First-principles data

When MgPt₃O₆ [Cmmm] is calculated with r2SCAN meta-GGA, the mass density is 10.46 g/cm³, the energy relative to competing phases is -40 meV atom⁻¹ and the cohesive energy is 4.71 eV/atom.

When Bi₁₁MnO₁₁(SO₃)₆F [P1] is calculated with r2SCAN meta-GGA, the ΔHf is -1.38 eV/atom.